Calculated properties

cubic perovskite barium zirconium oxide / r2SCAN (remark: the highest polar mode's) / ωTO(Γ): 495 cm^-1
magnesium aluminium oxide spinel / r²SCAN+rVV10 (remark: the highest polar mode's) / ωTO(Γ): 681 cm^-1